Crystal	Symmetry	System	Method	Result
Y6WO12	#148	-2.4% uniaxial strain along [0001]	HSE	average Poisson strain 0.667 %
CdSnSTe	Pmm2	on the lattice of CdHgSTe	r²SCAN	frequency of the lowest Γ-point optical mode (negative values denote imaginary frequencies) -46.61 cm⁻¹